Calculations on a Sc(Y)^{×} center in YScIn2N4 in Cmmm, no. 65 (32-atom simulation cell, with respect to the elemental phases) with GGA-PBEsol yield a defect formation energy of -0.19 eV.

Calculations on an O(i)^{×} center in Cs2Pt3Te4 in Fmmm, no. 69 (36-atom simulation cell, with respect to the elemental phases) with MACE-MPA-0 (machine-learned potential) yield a defect formation energy of -0.98 eV.

Calculations on a neutral Pd-on-Ag antisite (8-fold site) in PdAgO3 in Cmmm (30-atom cell, from the pure elements) with SevenNet-l3i5 (machine-learned potential) yield a defect formation energy of -0.24 eV.

With SevenNet-l3i5 (machine-learned potential), we obtain for a V(Si)^{×} center (site 1 of 6) in Si6C5Ge in Pm, no. 6 (24-atom simulation cell, with respect to the elemental phases) a defect formation energy of -0.10 eV.

With r²SCAN, we obtain for a S(Pt)^{×} center in VPtS4 in C2/m, no. 12 (36-atom simulation cell, with respect to the elemental phases) (remark: doubtful: it includes the strain energy of another functional's geometry) a defect formation energy of 2.26 eV.

Calculations on a V(Al)^{×} center in Heusler HfNi2Al (32-atom simulation cell, with respect to the elemental phases) with HSE (remark: doubtful: it includes the strain energy of another functional's geometry) yield a defect formation energy of 3.34 eV.

Calculations on a V(Au)^{×} center (next to 4 In and 2 Sb) in Au4In3Sb in I4/mmm, no. 139 (32-atom simulation cell, with respect to the elemental phases) with r²SCAN yield a defect formation energy of 0.46 eV.

With PET-OMAD-S (machine-learned potential), we obtain for a W(Ti)^{×} center in Ta3WTi2C6 in P-1, no. 2 (24-atom simulation cell, with respect to the elemental phases) a defect formation energy of 2.41 eV.

Calculations on a Sb(Cu)^{×} center in EuCuSb in P63/mmc, no. 194 (24-atom simulation cell, with respect to the elemental phases) with GGA-PBEsol yield a defect formation energy of 1.01 eV.

With DFT-LDA, we obtain for a V(Te)^{×} center (next to 3 Sb) in ScSbSeTe2 in C2/m, no. 12 (30-atom simulation cell, with respect to the elemental phases) (remark: doubtful: it includes the strain energy of another functional's geometry) a defect formation energy of 1.50 eV.

With TM, we obtain for a neutral Ag-on-Cd antisite in CeAgCd2 in Fm-3m (32-atom cell, from the pure elements) (remark: doubtful: it includes the strain energy of another functional's geometry) a defect formation energy of 0.35 eV.

Calculations on a V(Ta)^{×} center (site 3 of 3) in Ta3W2N5 in Amm2, no. 38 (50-atom simulation cell, with respect to the elemental phases) with r²SCAN yield a defect formation energy of 0.71 eV.

Calculations on a V(Cl)^{×} center in Cs2TeCl4I2 in I4/mmm, no. 139 (36-atom simulation cell, with respect to the elemental phases) with r2SCAN+rVV10 (remark: doubtful: it includes the strain energy of another functional's geometry) yield a defect formation energy of 2.11 eV.

With optPBE-vdW, we obtain for a neutral Sn interstitial in Pd3NiSn6 in P21/c (40-atom cell, from the pure elements) (remark: doubtful: it includes the strain energy of another functional's geometry) a defect formation energy of 1.42 eV.

With HSE, we obtain for a neutral Cu interstitial in CdHgTe2 in P3121 (36-atom cell, from the pure elements) (remark: doubtful: it includes the strain energy of another functional's geometry) a defect formation energy of 1.20 eV.

With r²SCAN, we obtain for an In(Au)^{×} center in AuAg2In in P-3m1, no. 164 (36-atom simulation cell, with respect to the elemental phases) (remark: doubtful) a defect formation energy of -0.14 eV.

With r²SCAN, we obtain for a Ge(Tl)^{×} center in Tl2MnGeCl6 in R-3, no. 148 (30-atom simulation cell, with respect to the elemental phases) (remark: not the ground state) a defect formation energy of 3.08 eV.

Calculations on a V(Cl)^{×} center (site 2 of 2) in K2TlCl3 in Immm, no. 71 (30-atom simulation cell, with respect to the elemental phases) with MACE-MPA-0 (machine-learned potential) yield a defect formation energy of 3.22 eV.

With r²SCAN, we obtain for a Cu(i)^{×} center in Li4Sr3Si2N6 in C2/m, no. 12 (45-atom simulation cell, with respect to the elemental phases) a defect formation energy of 4.60 eV.

Calculations on a Fe(As)^{×} center in Fe3As in Pm-3n, no. 223 (32-atom supercell, Fe-rich conditions) with r2SCAN+rVV10 yield a defect formation energy of -0.34 eV.

Calculations on a V(N)^{×} center (site 1 of 5) in Ga6Al2N5As3 in P1, no. 1 (32-atom simulation cell, with respect to the elemental phases) with r²SCAN yield a defect formation energy of 2.32 eV.

Calculations on a V(Rh)^{×} center in CaRh2GaGe in I4mm, no. 107 (25-atom simulation cell, with respect to the elemental phases) with r²SCAN yield a defect formation energy of 2.15 eV.

With GGA-PBEsol, we obtain for a H(i)^{×} center in Al3As2Sb in Pm, no. 6 (48-atom simulation cell, with respect to the elemental phases) a defect formation energy of 1.25 eV.

Calculations on a V(Ga)^{×} center (site 4 of 4) in Ga8P7As in R3, no. 146 (32-atom simulation cell, with respect to the elemental phases) with PBEsol+D3 (remark: doubtful: it includes the strain energy of another functional's geometry) yield a defect formation energy of 2.85 eV.